HSE06 hybrid DFT run on alpha-quartz SiO2, O_i–H_i center, charge 0, spin 1/2, about C1 symmetry, nucleus: O with 2 Si at 1.60 to 1.61 Å, 2.32 Å from the atom with the most spin finished: isotropic ¹⁷O hyperfine coupling a = -31.6 MHz, axial ¹⁷O hyperfine coupling b (A∥ = a + 2b) = -11.3 MHz, quadrupole coupling eQVzz/h of ¹⁷O = -5.63 MHz, field-gradient asymmetry η = 0.16, net spin on the atom (in its Voronoi cell) = 0.061 electrons, net s spin on the atom (in its PAW sphere) = 0.004 electrons
DD-PBE0 on HSE06 geometries run on ordered Hf0.5Zr0.5O2 in Pc, no. 7, Al_Zr center, polar orthorhombic phase, Hf and Zr in alternate (001) planes, charge 0, spin 1/2, about C1 symmetry, nucleus: O with 1 Al at 1.97 Å, 1 Hf at 2.35 Å and 1 Zr at 2.47 Å, with the most spin (remark: a lower, rearranged state exists) finished: isotropic ¹⁷O hyperfine coupling a = -46.2 MHz, axial ¹⁷O hyperfine coupling b (A∥ = a + 2b) = -121 MHz, quadrupole coupling eQVzz/h of ¹⁷O = -13.0 MHz, net spin on the atom (in its Voronoi cell) = 0.802 electrons
DD-PBE0 on HSE06 geometries run on monoclinic ZrO2 in P21/c, interstitial Zr, charge +1, spin 1/2, about C1 symmetry, nucleus: O with 4 Zr at 2.13 to 2.28 Å, 3.41 Å from the atom with the most spin finished: isotropic ¹⁷O hyperfine coupling a = -8.25 MHz, axial ¹⁷O hyperfine coupling b (A∥ = a + 2b) = -2.62 MHz, quadrupole coupling eQVzz/h of ¹⁷O = -0.90 MHz, net spin on the atom (in its Voronoi cell) = 0.039 electrons
r²SCAN on HSE06 geometries run on c-In2O3, N_O–Ge_In center, charge +1, spin 1/2, on the In site with 6 O at a mean 2.18 Å, about C1 symmetry, nucleus: O with 4 In at 2.14 to 2.23 Å, 2.85 Å from the atom with the most spin (remark: this charge is never the stable one; in a test radical the isotropic part was over 25% off the all-electron value) finished: isotropic ¹⁷O hyperfine coupling a = -11.8 MHz, axial ¹⁷O hyperfine coupling b (A∥ = a + 2b) = -8.05 MHz
PBEsol on HSE06 geometries run on monoclinic HfO2, C_O center, charge +1, spin 1/2, on the O site with 3 Hf at a mean 2.08 Å, about C1 symmetry, nucleus: O with 3 Hf at 2.05 to 2.13 Å, 2.72 Å from the atom with the most spin finished: isotropic ¹⁷O hyperfine coupling a = -6.51 MHz, axial ¹⁷O hyperfine coupling b (A∥ = a + 2b) = -4.43 MHz, net spin on the atom (in its Voronoi cell) = 0.035 electrons
DD-PBE0 on HSE06 geometries run on alpha-Al2O3 in R-3c, interstitial O next to interstitial O, charge +1, spin 1/2, about C1 symmetry, nucleus: O with 1 O at 1.33 Å and 1 Al at 1.77 Å, part of the defect and with the most spin finished: isotropic ¹⁷O hyperfine coupling a = -53.4 MHz, axial ¹⁷O hyperfine coupling b (A∥ = a + 2b) = -107 MHz, quadrupole coupling eQVzz/h of ¹⁷O = 15.2 MHz, net spin on the atom (in its Voronoi cell) = 0.574 electrons
DD-PBE0 on HSE06 geometries run on hexagonal La2O3 in P-3m1, no. 164, V_La center, charge 0, spin 1/2, about C1 symmetry, nucleus: O with 1 O at 1.33 Å and 5 La at 2.78 to 2.91 Å, 1.33 Å from the atom with the most spin (remark: a lower, rearranged state exists; the state is in doubt) finished: isotropic ¹⁷O hyperfine coupling a = -30.9 MHz, axial ¹⁷O hyperfine coupling b (A∥ = a + 2b) = -67.6 MHz, net spin on the atom (in its Voronoi cell) = 0.383 electrons
PBEsol on HSE06 geometries run on ZnGaInO4 in P2/m, no. 10, Pt_Ga center, Ga and Zn ordered in rows, charge 0, spin 1/2, about Cs symmetry, nucleus: O with 2 Zn at 1.97 Å, 1 Ga at 2.02 Å and 1 Pt at 2.18 Å, 2.18 Å from the atom with the most spin finished: isotropic ¹⁷O hyperfine coupling a = -92.0 MHz, axial ¹⁷O hyperfine coupling b (A∥ = a + 2b) = -35.8 MHz, quadrupole coupling eQVzz/h of ¹⁷O = -4.64 MHz, net spin on the atom (in its Voronoi cell) = 0.228 electrons
DD-PBE0 on HSE06 geometries run on tetragonal rutile SnO2, C_O center, charge -1, spin 1/2, about C2v symmetry, nucleus: O with 3 Sn at 2.07 Å, 3.42 Å from the atom with the most spin, mean of 2 alike finished: isotropic ¹⁷O hyperfine coupling a = -1.91 MHz, axial ¹⁷O hyperfine coupling b (A∥ = a + 2b) = -1.22 MHz, quadrupole coupling eQVzz/h of ¹⁷O = 6.55 MHz, net spin on the atom (in its Voronoi cell) = 0.009 electrons
DD-PBE0 on HSE06 geometries run on Si2N2O in Cmc21, P on Si's site next to interstitial H, charge +1, spin 1/2, about C1 symmetry, nucleus: O with 2 Si at 1.62 Å, 2.44 Å from the atom with the most spin (remark: this charge is never the stable one) finished: isotropic ¹⁷O hyperfine coupling a = -16.2 MHz, axial ¹⁷O hyperfine coupling b (A∥ = a + 2b) = -3.63 MHz, quadrupole coupling eQVzz/h of ¹⁷O = -5.37 MHz, net spin on the atom (in its Voronoi cell) = 0.020 electrons
r²SCAN on HSE06 geometries run on beta-Ga2O3, Co_Ga center, charge +1, spin 1/2, on the Ga site with 6 O at a mean 2.00 Å, about Cs symmetry, nucleus: O with 3 Ga at 1.91 to 2.10 Å and 1 Co at 1.95 Å, 1.95 Å from the atom with the most spin, mean of 2 alike (remark: in a test radical the isotropic part was over 25% off the all-electron value) finished: isotropic ¹⁷O hyperfine coupling a = 1.14 MHz, axial ¹⁷O hyperfine coupling b (A∥ = a + 2b) = 3.49 MHz